Relaxed structures from a DFT study of interstitial C near the interface of SiO2 on the polar faces of 4H-SiC (model 3)

They can include metastable forms and reference structures, such as a clean host or a free molecule. Learned potentials proposed many of the starting structures, and made any amorphous part.

A periodic cell (C92H8O62Si119, charge +2), relaxed in r2SCAN:
281
Lattice="11.0972 0 0 -0.4268 11.089 0 -0.2774 0.1456 26.3739" pbc="T T T"
C 4.129 4.496 0.599
C 3.282 7.482 0.574
C 0.047 0.05 0.729
C 8.039 0.787 0.66
C 5.036 1.524 0.684
C 1.968 2.182 0.735
C 10.137 3.009 0.71
C 7.138 3.763 0.659
C 1.163 5.219 0.729
C 6.32 6.707 0.743
C 5.514 9.644 0.66
C 9.305 5.963 0.774
C 0.341 8.17 0.774
C 8.517 8.983 0.808
C 2.423 10.407 0.825
Si 3.724 2.75 1.218
Si 9.781 1.26 1.252
Si 6.744 2.026 1.291
Si 0.735 3.495 1.313
Si 8.855 4.239 1.297
Si 5.856 4.981 1.288
Si 2.873 5.738 1.25
Si -0.097 6.453 1.346
Si 8.038 7.201 1.321
Si 5.02 7.939 1.28
Si 4.196 10.883 1.263
Si 2.037 8.654 1.354
Si 10.239 9.444 1.386
Si 7.18 10.182 1.352
Si 1.634 0.541 1.601
C 9.741 1.272 3.184
C 6.737 2.018 3.186
C 3.734 2.757 3.152
C 0.758 3.494 3.213
C 8.864 4.232 3.198
C 5.87 4.977 3.182
C 2.895 5.726 3.167
C -0.087 6.454 3.236
C 8.027 7.211 3.213
C 5.02 7.936 3.183
C 2.051 8.661 3.247
C 7.175 10.159 3.228
C 4.18 10.884 3.184
C 10.188 9.421 3.269
C 1.626 0.538 3.395
Si 6.311 0.294 3.827
Si 8.45 2.505 3.814
Si 5.448 3.252 3.799
Si 2.47 3.996 3.807
Si 10.576 4.73 3.836
Si 7.587 5.47 3.815
Si 4.595 6.211 3.812
Si 6.734 8.427 3.826
Si 3.755 9.164 3.84
Si 8.891 10.648 3.849
Si 3.356 1.043 3.864
Si 0.323 1.788 3.883
Si 1.621 6.939 3.851
Si 9.737 7.69 3.856
Si 0.78 9.88 3.922
C 6.316 0.289 5.73
C 8.451 2.507 5.723
C 5.457 3.251 5.709
C 2.478 3.994 5.721
C 10.586 4.731 5.74
C 7.591 5.469 5.721
C 4.602 6.211 5.72
C 6.736 8.421 5.73
C 3.756 9.167 5.745
C 3.346 1.039 5.759
C 0.337 1.781 5.771
C 1.625 6.944 5.753
C 9.734 7.687 5.756
C 0.778 9.894 5.804
C 8.883 10.641 5.751
Si 6.738 2.018 6.328
Si 3.758 2.768 6.349
Si 8.878 4.238 6.335
Si 5.881 4.978 6.331
Si 8.022 7.191 6.344
Si 7.171 10.142 6.345
Si 1.629 0.547 6.378
Si 9.729 1.279 6.356
Si 0.774 3.508 6.361
Si 2.903 5.714 6.356
Si -0.082 6.455 6.365
Si 5.03 7.929 6.352
Si 2.059 8.661 6.387
Si 10.159 9.407 6.383
Si 4.188 10.887 6.362
C 9.735 1.275 8.246
C 6.737 2.013 8.223
C 3.753 2.765 8.244
C 8.887 4.243 8.231
C 5.881 4.978 8.233
C 8.029 7.192 8.242
C 7.174 10.132 8.249
C 1.628 0.547 8.284
C 0.782 3.507 8.263
C 2.902 5.717 8.261
C -0.075 6.462 8.27
C 5.03 7.925 8.257
C 2.058 8.665 8.29
C 10.164 9.409 8.288
C 4.183 10.883 8.259
Si 8.023 0.778 8.829
Si 10.166 3.003 8.844
Si 7.172 3.745 8.821
Si -0.083 0.051 8.889
Si 5.021 1.529 8.857
Si 2.06 2.276 8.898
Si 4.171 4.481 8.875
Si 1.201 5.231 8.895
Si 9.313 5.973 8.868
Si 6.326 6.703 8.858
Si 3.329 7.428 8.91
Si 0.353 8.181 8.907
Si 8.46 8.901 8.883
Si 5.462 9.647 8.864
Si 2.478 10.393 8.898
C 8.022 0.765 10.72
C 10.171 3.001 10.739
C 7.178 3.744 10.698
C 5.014 1.525 10.757
C 2.064 2.281 10.82
C 4.164 4.481 10.782
C 1.197 5.235 10.808
C 9.327 5.98 10.774
C 6.337 6.706 10.754
C 3.326 7.425 10.839
C 0.366 8.186 10.84
C 8.475 8.891 10.82
C 5.461 9.639 10.774
C 2.478 10.396 10.807
C -0.513 11.146 10.818
Si 9.698 1.303 11.339
Si 6.737 2.017 11.273
Si 8.891 4.242 11.302
Si 5.891 4.974 11.302
Si 7.174 10.128 11.32
Si 1.638 0.555 11.422
Si 0.765 3.513 11.399
Si -0.07 6.462 11.449
Si 8.03 7.15 11.444
Si 5.049 7.906 11.399
Si 10.188 9.411 11.414
Si 4.189 10.885 11.384
Si 3.778 2.772 11.457
Si 2.892 5.693 11.471
Si 2.071 8.684 11.471
C 6.737 1.986 13.101
C 8.918 4.248 13.132
C 5.876 4.979 13.125
C 1.639 0.585 13.318
C 9.649 1.322 13.32
C 0.728 3.517 13.288
C 5.059 7.882 13.3
C 7.183 10.106 13.263
C 4.223 10.867 13.29
C -0.05 6.477 13.373
C 8.027 7.118 13.428
C 2.087 8.708 13.408
C 10.209 9.431 13.447
C 3.811 2.775 13.458
C 2.883 5.673 13.45
Si 8.883 10.657 13.569
Si 6.356 0.325 13.741
Si 0.287 1.798 13.831
Si 3.39 1.021 13.93
Si 8.291 2.663 13.863
Si 5.655 3.297 13.89
Si 10.526 4.752 13.889
Si 7.548 5.252 13.896
Si 4.652 6.123 13.874
Si 6.75 8.37 13.908
Si 3.837 9.138 13.944
Si 2.403 3.909 14.049
Si 1.657 6.984 14.039
Si 9.741 7.658 14.012
Si 0.856 9.993 14.055
C 7.174 3.715 15.12
O 6.572 0.468 15.377
O 0.06 1.844 15.441
O 10.202 4.833 15.513
O 4.919 5.921 15.484
H 9.769 7.69 15.497
O 3.457 0.816 15.557
O 6.671 8.551 15.566
O 4.08 9.072 15.601
O 2.037 3.607 15.675
O 1.729 7.195 15.673
O 1.016 10.24 15.706
H 7.171 3.729 16.206
Si 0.986 2.634 16.517
Si 5.356 8.723 16.539
Si 2.408 0.155 16.606
Si 7.009 0.106 16.826
C 8.385 10.296 16.848
Si 10.485 4.869 17.109
Si 4.692 5.971 17.078
O 9.358 9.82 17.119
Si 1.837 6.735 17.227
O 1.676 1.425 17.321
O 3.146 5.829 17.434
O -0.047 3.397 17.496
O 0.577 5.835 17.508
O 5.189 7.466 17.515
O 5.772 10.007 17.492
O 7.499 1.379 17.607
O 5.465 4.79 17.834
O 2.728 10.537 17.833
O 9.292 5.487 18.015
O 1.818 7.829 18.413
Si 7.432 1.792 19.183
O 6.988 3.321 19.311
Si 5.614 4.19 19.337
O 10.488 7.625 19.416
Si 9.597 6.245 19.457
Si 2.556 10.533 19.456
O 4.393 3.213 19.736
Si 0.895 8.2 19.719
O 6.368 0.757 19.824
O 8.892 1.568 19.816
O 1.12 9.821 19.802
O 8.134 6.645 20
O 3.798 9.619 19.958
O 3.049 0.937 20.092
O 10.4 5.137 20.339
O 5.789 5.412 20.361
O 5.951 8.034 20.51
Si 3.765 2.19 20.849
Si 6.734 6.651 20.808
Si 4.753 8.964 21.088
O 1.357 7.628 21.164
Si 9.01 1.675 21.441
Si 6.174 0.646 21.46
O 4.933 1.605 21.816
O 2.774 3.017 21.796
O 9.375 3.179 21.828
Si 10.305 4.496 21.827
O 5.465 10.204 21.87
O 10.096 0.636 21.995
O 7.554 1.252 22.047
O 3.835 8.046 22.029
O 2.735 5.665 22.091
Si 2.457 7.247 22.3
O 7.055 6.462 22.38
O 0.611 4.168 22.523
Si 2.216 4.248 22.676
O 9.56 5.6 22.706
O 8.749 9.62 23.249
Si 8.205 6.026 23.425
Si 9.51 11.038 23.449
O 2.015 7.594 23.853
O -0.11 11.02 24.095
O 2.67 4.194 24.241
O 8.659 7.273 24.326
Si 8.061 8.741 24.423
O 9.037 0.823 24.456
O 7.727 4.917 24.463
O 6.454 8.625 24.51
O 5.255 4.097 24.598
O 7.16 2.43 24.652
O 4.081 6.397 24.74
O 3.965 9.108 24.666
O 5.96 11.111 24.654
Si 3.176 7.727 25.039
Si 3.91 4.817 25.107
Si 7.6 0.991 25.184
Si 6.743 3.87 25.181
Si 5.386 9.678 25.178
Si 0.838 0.388 25.547
O 1.378 1.962 25.689
O 8.547 9.447 25.784
O 1.758 10.54 25.773
H 4.764 1.652 25.959
H 9.895 3.178 25.984
H 0.835 5.359 26.003
H 6.059 6.85 26.021
H 0.065 8.327 26.05
H 9.065 6.124 26.059

A periodic cell (C92H8O62Si119), relaxed in r2SCAN:
281
Lattice="11.0972 0 0 -0.4268 11.089 0 -0.2774 0.1456 26.3739" pbc="T T T"
C 4.122 4.502 0.598
C 3.269 7.49 0.579
C 0.034 0.056 0.738
C 8.029 0.792 0.661
C 5.025 1.529 0.687
C 1.955 2.187 0.74
C 10.126 3.016 0.717
C 7.132 3.768 0.668
C 1.151 5.225 0.733
C 6.309 6.712 0.749
C 5.506 9.649 0.665
C 9.293 5.971 0.783
C 0.329 8.176 0.78
C 8.506 8.987 0.809
C 2.412 10.414 0.832
Si 3.712 2.756 1.223
Si 9.768 1.267 1.264
Si 6.734 2.03 1.298
Si 0.722 3.501 1.323
Si 8.845 4.246 1.311
Si 5.847 4.985 1.296
Si 2.862 5.744 1.254
Si 8.025 7.207 1.332
Si 5.008 7.945 1.289
Si 4.186 10.888 1.27
Si -0.109 6.459 1.356
Si 2.024 8.661 1.364
Si 10.225 9.449 1.395
Si 7.17 10.188 1.358
Si 1.621 0.548 1.61
C 9.724 1.278 3.19
C 6.722 2.023 3.188
C 3.717 2.763 3.154
C 0.742 3.5 3.218
C 8.85 4.238 3.205
C 5.854 4.982 3.186
C 2.879 5.732 3.168
C -0.102 6.461 3.241
C 8.011 7.218 3.219
C 5.004 7.943 3.187
C 7.16 10.165 3.23
C 4.164 10.89 3.187
C 2.034 8.667 3.251
C 10.171 9.427 3.273
C 1.609 0.545 3.4
Si 6.295 0.3 3.838
Si 8.434 2.511 3.827
Si 5.431 3.257 3.81
Si 2.453 4.002 3.817
Si 7.571 5.476 3.827
Si 4.578 6.217 3.822
Si 6.718 8.434 3.838
Si 3.339 1.05 3.875
Si 0.306 1.795 3.896
Si 10.56 4.737 3.85
Si 1.605 6.945 3.861
Si 9.72 7.697 3.869
Si 3.738 9.17 3.85
Si 0.762 9.887 3.935
Si 8.874 10.654 3.863
C 6.294 0.295 5.732
C 8.43 2.512 5.727
C 5.436 3.256 5.712
C 2.456 4 5.724
C 10.566 4.739 5.746
C 7.572 5.475 5.725
C 4.58 6.217 5.721
C 6.715 8.428 5.733
C 3.734 9.174 5.747
C 3.323 1.046 5.762
C 0.314 1.788 5.777
C 1.605 6.95 5.755
C 9.713 7.694 5.761
C 0.755 9.901 5.808
C 8.863 10.648 5.756
Si 6.717 2.022 6.344
Si 5.86 4.984 6.342
Si 1.605 0.553 6.396
Si 9.706 1.285 6.376
Si 3.736 2.774 6.362
Si 0.751 3.514 6.378
Si 8.857 4.243 6.351
Si 2.881 5.72 6.369
Si -0.102 6.463 6.381
Si 8.001 7.199 6.359
Si 5.008 7.936 6.364
Si 2.035 8.669 6.401
Si 10.137 9.415 6.404
Si 7.149 10.15 6.363
Si 4.166 10.895 6.375
C 6.714 2.017 8.229
C 3.727 2.771 8.246
C 8.864 4.246 8.235
C 5.855 4.985 8.23
C 8.005 7.2 8.243
C 1.598 0.553 8.291
C 9.708 1.28 8.253
C 0.754 3.512 8.269
C 2.875 5.722 8.262
C -0.098 6.472 8.273
C 5.003 7.933 8.255
C 2.028 8.673 8.29
C 10.136 9.418 8.294
C 7.148 10.142 8.251
C 4.156 10.891 8.258
Si 7.147 3.752 8.833
Si 10.98 0.058 8.923
Si 8.002 0.782 8.863
Si 4.996 1.535 8.87
Si 2.033 2.282 8.914
Si 10.139 3.002 8.874
Si 4.146 4.488 8.884
Si 1.172 5.236 8.912
Si 9.29 5.978 8.878
Si 6.301 6.711 8.866
Si 3.299 7.437 8.916
Si 0.322 8.193 8.936
Si 8.43 8.913 8.909
Si 5.436 9.657 8.881
Si 2.451 10.4 8.909
C 7.997 0.771 10.74
C 7.15 3.753 10.696
C 6.307 6.715 10.747
C 10.972 0.065 10.832
C 4.985 1.534 10.756
C 2.035 2.288 10.825
C 10.138 2.992 10.756
C 4.136 4.49 10.779
C 1.165 5.236 10.817
C 9.306 5.982 10.764
C 3.288 7.432 10.827
C 8.435 8.902 10.816
C 5.43 9.651 10.767
C 2.447 10.403 10.802
C 0.324 8.207 10.854
Si 6.713 2.021 11.287
Si 8.866 4.246 11.309
Si 5.864 4.985 11.309
Si 1.599 0.553 11.426
Si 9.664 1.294 11.437
Si 0.727 3.508 11.421
Si 8.014 7.16 11.439
Si 5.012 7.92 11.392
Si 7.142 10.137 11.384
Si 4.159 10.892 11.394
Si 3.751 2.78 11.467
Si 2.862 5.703 11.473
Si -0.098 6.477 11.463
Si 2.036 8.696 11.481
Si 10.125 9.433 11.487
C 6.708 2.001 13.098
C 8.891 4.257 13.129
C 5.848 4.992 13.125
C 1.607 0.587 13.303
C 0.696 3.512 13.315
C 5.015 7.888 13.266
C 7.125 10.114 13.258
C 4.177 10.888 13.283
C 9.619 1.308 13.388
C 3.78 2.789 13.443
C 2.856 5.685 13.432
C -0.079 6.492 13.386
C 8.026 7.117 13.377
C 2.074 8.715 13.421
C 10.117 9.454 13.411
Si 6.313 0.336 13.776
Si 3.353 1.032 13.933
Si 0.263 1.774 13.861
Si 8.273 2.662 13.87
Si 5.638 3.306 13.894
Si 10.495 4.763 13.885
Si 7.528 5.272 13.887
Si 4.625 6.145 13.866
Si 6.729 8.357 13.85
Si 2.383 3.931 14.038
Si 1.636 6.997 14.039
Si 9.712 7.705 14.015
Si 3.841 9.168 13.97
Si 0.757 9.974 14.034
Si 8.764 10.655 13.989
C 7.153 3.736 15.114
O 6.442 0.551 15.393
O 0.305 1.692 15.501
O 10.172 4.807 15.506
O 4.847 5.94 15.477
O 6.667 8.261 15.472
O 3.453 0.928 15.562
O 4.193 9.151 15.607
O 8.446 10.657 15.629
O 2.041 3.701 15.675
O 1.794 7.227 15.675
O 9.765 7.73 15.656
C 0.753 10.28 15.891
H 10.04 8.569 16.058
H 7.158 3.732 16.199
Si 5.519 8.748 16.503
Si 7.101 11.088 16.456
Si 1.08 2.676 16.555
Si 2.475 0.287 16.697
Si 10.493 4.888 17.085
Si 4.705 6.038 17.076
Si 1.867 6.741 17.221
O 6.279 9.948 17.289
O 7.915 1.181 17.468
O 1.879 1.617 17.461
O -0.036 3.412 17.461
O 0.597 5.848 17.481
O 3.171 5.845 17.487
O 5.184 7.532 17.514
O 5.515 4.857 17.801
O 2.863 10.613 17.857
O 9.328 5.48 18.044
O 1.848 7.853 18.394
Si 7.614 1.654 18.963
O 7.052 3.168 18.999
Si 5.745 4.096 19.207
Si 9.656 6.271 19.449
O 10.541 7.649 19.415
Si 2.638 10.539 19.461
O 4.492 3.168 19.649
O 6.545 0.674 19.706
Si 0.942 8.229 19.699
O 9.013 1.599 19.778
O 1.197 9.84 19.806
O 8.216 6.683 20.035
O 3.862 9.593 19.954
O 3.103 0.926 20.137
O 6.016 5.215 20.338
O 10.461 5.183 20.363
O 5.92 7.871 20.524
Si 3.885 2.184 20.797
Si 6.804 6.548 20.796
Si 4.815 8.922 21.071
O 1.402 7.643 21.151
Si 6.308 0.598 21.322
Si 9.079 1.689 21.384
O 5.074 1.561 21.708
O 2.955 3.053 21.783
O 9.428 3.192 21.816
Si 10.378 4.494 21.822
O 5.607 10.158 21.78
O 10.155 0.663 22.004
O 7.64 1.226 21.993
O 2.795 5.697 22.095
O 3.858 8.104 22.074
Si 2.489 7.277 22.296
O 7.123 6.372 22.379
O 0.708 4.123 22.453
Si 2.307 4.253 22.637
O 9.667 5.563 22.784
O 8.735 9.643 23.249
Si 8.276 5.994 23.435
Si 9.506 11.059 23.44
O 2.018 7.605 23.851
O -0.124 11.008 24.113
O 2.71 4.197 24.221
O 8.677 7.283 24.306
Si 8.059 8.743 24.414
O 9.038 0.84 24.461
O 7.794 4.905 24.5
O 6.452 8.615 24.515
O 5.29 4.153 24.599
O 7.137 2.431 24.656
O 3.959 9.122 24.68
O 5.968 11.103 24.656
O 4.081 6.417 24.754
Si 3.167 7.741 25.044
Si 3.925 4.835 25.108
Si 7.597 0.995 25.182
Si 6.765 3.882 25.19
Si 5.388 9.677 25.184
Si 0.822 0.391 25.557
O 1.362 1.966 25.694
O 8.538 9.444 25.783
O 1.746 10.547 25.781
H 4.755 1.657 25.961
H 9.881 3.185 25.993
H 0.82 5.364 26.007
H 6.049 6.855 26.028
H 9.052 6.131 26.068
H 0.051 8.333 26.056

A periodic cell (C92H8O62Si119), relaxed in r2SCAN:
281
Lattice="11.0972 0 0 -0.4268 11.089 0 -0.2774 0.1456 26.3739" pbc="T T T"
C 4.128 4.515 0.609
C 3.271 7.501 0.58
C 0.038 0.062 0.736
C 8.035 0.801 0.658
C 5.027 1.536 0.682
C 1.959 2.195 0.735
C 10.128 3.022 0.713
C 7.131 3.775 0.667
C 1.153 5.232 0.73
C 6.312 6.72 0.749
C 5.513 9.658 0.665
C 9.295 5.977 0.777
C 0.331 8.183 0.777
C 8.51 8.994 0.803
C 2.415 10.42 0.831
Si 3.715 2.764 1.22
Si 9.772 1.274 1.262
Si 6.735 2.037 1.294
Si 0.724 3.508 1.318
Si 8.846 4.251 1.306
Si 5.851 4.993 1.301
Si 2.862 5.754 1.257
Si 8.028 7.214 1.328
Si 5.012 7.953 1.288
Si 4.188 10.894 1.267
Si -0.107 6.465 1.352
Si 2.025 8.669 1.364
Si 10.227 9.455 1.392
Si 7.175 10.196 1.355
Si 1.624 0.555 1.607
C 3.716 2.766 3.15
C 9.724 1.281 3.186
C 6.72 2.026 3.183
C 0.74 3.503 3.212
C 8.848 4.241 3.2
C 5.854 4.986 3.186
C 2.877 5.737 3.167
C -0.104 6.464 3.236
C 8.011 7.222 3.214
C 5.003 7.947 3.184
C 2.031 8.671 3.249
C 7.16 10.169 3.226
C 4.163 10.893 3.183
C 10.17 9.43 3.268
C 1.608 0.549 3.396
Si 6.294 0.302 3.833
Si 8.432 2.513 3.822
Si 5.43 3.259 3.806
Si 2.451 4.005 3.813
Si 10.558 4.739 3.845
Si 7.571 5.479 3.824
Si 4.576 6.22 3.819
Si 6.717 8.437 3.833
Si 3.735 9.173 3.846
Si 3.337 1.052 3.871
Si 0.304 1.797 3.892
Si 1.602 6.948 3.858
Si 9.719 7.7 3.864
Si 0.759 9.891 3.931
Si 8.873 10.657 3.859
C 6.289 0.294 5.726
C 8.424 2.511 5.722
C 5.431 3.253 5.707
C 2.45 3.998 5.718
C 10.56 4.737 5.739
C 7.567 5.473 5.72
C 4.575 6.215 5.715
C 1.599 6.949 5.75
C 6.711 8.428 5.727
C 3.728 9.173 5.741
C 3.318 1.044 5.757
C 0.308 1.787 5.772
C 9.708 7.694 5.755
C 0.748 9.901 5.803
C 8.857 10.647 5.751
Si 6.712 2.019 6.34
Si 8.852 4.24 6.346
Si 5.854 4.981 6.335
Si 1.598 0.552 6.392
Si 9.7 1.284 6.372
Si 3.729 2.77 6.356
Si 0.745 3.512 6.373
Si 2.875 5.718 6.361
Si -0.108 6.462 6.374
Si 7.996 7.197 6.353
Si 5.003 7.935 6.356
Si 2.028 8.668 6.394
Si 10.13 9.414 6.398
Si 7.143 10.149 6.358
Si 4.16 10.893 6.37
C 9.698 1.276 8.248
C 6.705 2.011 8.225
C 3.717 2.763 8.238
C 8.855 4.24 8.229
C 5.846 4.977 8.221
C 7.995 7.194 8.235
C 4.995 7.928 8.242
C 7.137 10.138 8.245
C 1.587 0.549 8.285
C 0.744 3.506 8.262
C 2.866 5.715 8.252
C -0.108 6.466 8.263
C 2.018 8.669 8.281
C 10.125 9.414 8.287
C 4.146 10.886 8.252
Si 7.138 3.745 8.828
Si 10.969 0.053 8.918
Si 7.994 0.777 8.861
Si 4.987 1.528 8.864
Si 2.022 2.277 8.909
Si 10.129 2.995 8.87
Si 4.136 4.479 8.874
Si 1.161 5.23 8.902
Si 9.281 5.971 8.87
Si 6.288 6.703 8.853
Si 3.291 7.431 8.9
Si 0.31 8.187 8.927
Si 8.418 8.907 8.899
Si 5.425 9.651 8.874
Si 2.44 10.396 8.902
C 7.987 0.762 10.741
C 7.138 3.742 10.692
C 6.287 6.701 10.73
C 4.973 1.523 10.752
C 2.02 2.279 10.818
C 10.126 2.982 10.753
C 4.123 4.473 10.766
C 1.151 5.228 10.803
C 9.294 5.972 10.755
C 3.278 7.422 10.801
C 0.308 8.198 10.842
C 8.415 8.891 10.802
C 5.415 9.642 10.761
C 2.43 10.397 10.794
C 10.528 11.144 10.827
Si 6.7 2.011 11.286
Si 8.855 4.236 11.304
Si 5.848 4.972 11.297
Si 1.577 0.547 11.424
Si 9.655 1.286 11.442
Si 0.714 3.503 11.415
Si 2.853 5.694 11.445
Si 7.991 7.146 11.416
Si 4.995 7.907 11.378
Si 7.126 10.127 11.378
Si 4.142 10.88 11.387
Si 3.735 2.764 11.461
Si -0.11 6.47 11.454
Si 2.026 8.682 11.458
Si 10.102 9.42 11.475
C 6.693 1.985 13.099
C 8.877 4.245 13.126
C 5.827 4.972 13.114
C 1.571 0.568 13.302
C 0.683 3.508 13.307
C 7.988 7.095 13.332
C 4.995 7.871 13.256
C 7.103 10.102 13.254
C 4.153 10.874 13.28
C 9.611 1.299 13.405
C 2.85 5.673 13.382
C -0.086 6.481 13.381
C 2.061 8.695 13.376
C 10.078 9.432 13.394
C 3.757 2.762 13.456
Si 6.29 0.321 13.775
Si 6.709 8.337 13.829
Si 3.303 0.995 13.911
Si 0.254 1.78 13.892
Si 8.259 2.65 13.87
Si 5.62 3.29 13.89
Si 10.48 4.759 13.882
Si 7.506 5.259 13.868
Si 4.604 6.126 13.851
Si 2.375 3.943 14.006
Si 1.644 6.984 14.001
Si 9.669 7.671 13.999
Si 3.819 9.148 13.958
Si 0.73 9.927 13.973
Si 8.744 10.641 13.986
C 7.135 3.728 15.108
O 6.411 0.528 15.396
O 3.315 0.776 15.54
O 0.309 1.814 15.534
O 10.138 4.838 15.509
O 4.797 5.897 15.467
H 9.592 7.617 15.469
O 6.664 8.22 15.455
O 1.923 7.188 15.62
O 4.188 9.131 15.598
O 8.428 10.647 15.626
O 2.061 3.797 15.653
C 0.497 9.63 15.857
H 7.141 3.728 16.193
Si 1.097 2.803 16.549
Si 5.513 8.707 16.486
Si 7.079 11.06 16.453
O 0.963 10.402 16.777
Si 2.597 0.48 16.927
Si 10.484 4.976 17.08
Si 4.67 5.995 17.069
Si 1.893 6.795 17.188
O 6.271 9.905 17.277
O 0.539 6.019 17.399
O 7.878 1.15 17.474
O 1.97 1.843 17.515
O 0.013 3.539 17.493
O 3.14 5.828 17.519
O 5.174 7.487 17.494
O 5.477 4.804 17.786
O 3.111 10.917 18.033
O 9.335 5.567 18.064
O 1.922 7.919 18.355
Si 7.614 1.638 18.969
O 7.073 3.161 18.993
Si 5.775 4.101 19.21
O -0.478 7.723 19.421
Si 9.718 6.357 19.463
Si 2.738 10.628 19.588
O 4.542 3.188 19.738
Si 1.029 8.298 19.668
O 6.546 0.687 19.753
O 9.032 1.564 19.753
O 1.283 9.911 19.778
O 3.916 9.624 20.044
O 8.293 6.774 20.081
O 3.129 0.967 20.346
O 6.094 5.267 20.276
O 10.524 5.26 20.365
O 5.981 7.918 20.538
Si 6.861 6.589 20.791
Si 3.956 2.235 20.922
O 1.506 7.721 21.121
Si 4.887 8.945 21.136
Si 6.362 0.625 21.378
Si 9.137 1.694 21.355
O 9.491 3.209 21.73
O 5.16 1.609 21.806
Si 10.412 4.525 21.8
O 5.67 10.185 21.847
O 3.032 3.106 21.896
O 10.204 0.675 22
O 7.712 1.251 22.005
O 2.811 5.734 22.107
O 3.944 8.101 22.127
Si 2.541 7.319 22.3
O 0.733 4.151 22.449
O 7.131 6.368 22.375
Si 2.32 4.308 22.683
O 9.667 5.547 22.785
O 8.737 9.664 23.242
Si 8.283 5.998 23.435
Si 9.519 11.074 23.436
O 2.039 7.639 23.846
O -0.115 11.004 24.114
O 2.679 4.269 24.274
O 8.692 7.297 24.287
Si 8.068 8.755 24.406
O 9.056 0.86 24.459
O 7.785 4.925 24.507
O 6.46 8.623 24.512
O 5.28 4.16 24.603
O 7.143 2.445 24.652
O 3.968 9.149 24.688
O 5.988 11.114 24.655
O 4.104 6.446 24.766
Si 3.179 7.766 25.049
Si 3.933 4.867 25.13
Si 7.613 1.011 25.179
Si 6.759 3.892 25.19
Si 5.402 9.69 25.185
Si 0.827 0.395 25.556
O 1.367 1.97 25.689
O 8.546 9.451 25.777
O 1.75 10.55 25.78
H 4.757 1.663 25.957
H 9.883 3.189 25.988
H 0.826 5.372 26.005
H 6.053 6.861 26.028
H 9.053 6.137 26.063
H 0.054 8.34 26.053
